{"formula": "Cu2 Ge1 O2", "sg": "C2/c, #15", "xc": "MACE-MPA-0 (machine-learned potential)", "lowest ω_opt(Γ) (< 0 if imaginary) [cm-1]": 39.57}
{"formula": "Mg2 O3 Zn1", "sg": "P-3m1, #164", "xc": "RPBE+D4", "lowest ω_opt(Γ) (< 0 if imaginary) [cm-1]": 133.3, "orientationally averaged electronic relative permittivity εr,∞": 3.745, "directionally averaged long-wavelength refractive index": 1.935, "birefringence Δn (ne − no)": -0.018}
{"formula": "La1 Lu1 O3", "sg": "P3m1, #156", "case": "uniaxial [0001] strain of +2%, laterally clamped", "xc": "PBEsol", "lowest ω_opt(Γ) (< 0 if imaginary) [cm-1]": 95.23, "orientationally averaged electronic relative permittivity εr,∞": 4.739, "directionally averaged long-wavelength refractive index": 2.177, "birefringence Δn (ne − no)": -0.040}
{"formula": "ordered KCd₀.₅Zn₀.₅As", "sg": "P-6m2, #187", "xc": "PET-OMat-S (machine-learned potential)", "lowest ω_opt(Γ) (< 0 if imaginary) [cm-1]": 39.86}
{"formula": "ordered AlP₀.₅As₀.₅", "sg": "R3m, #160", "xc": "PBE", "lowest ω_opt(Γ) (< 0 if imaginary) [cm-1]": 90.12}
{"formula": "Co3 Ru1 Si8", "sg": "C2/m, #12", "xc": "GFN1-xTB (tight binding)", "lowest ω_opt(Γ) (< 0 if imaginary) [cm-1]": -42.67}
{"formula": "Cr1 Mo1 N2", "sg": "Pmm2, #25", "xc": "PBEsol", "lowest ω_opt(Γ) (< 0 if imaginary) [cm-1]": 185.9}
{"formula": "ordered AlAs₀.₅Sb₀.₅", "sg": "Pmn2₁, #31", "case": "ε_[010] = -3%, uniaxial", "xc": "PBEsol", "lowest ω_opt(Γ) (< 0 if imaginary) [cm-1]": 54.10}